Calculated properties

InGaZnO4 [P2/m], Li on Zn's site next to W on In's site, with its cations ordered, in its lowest form at each charge
functional: DFT-r2SCAN
remark: its two charges lie on unlike sites or axes; not checked against measurements
trap level Et − Ev (1+/2+): 1.47 eV
pressure coefficient of ε(+2/+1) − EV: -39 meV/GPa
pressure coefficient of the (+2/+1) transition level relative to the conduction band, as depth below the CBM: 59 meV/GPa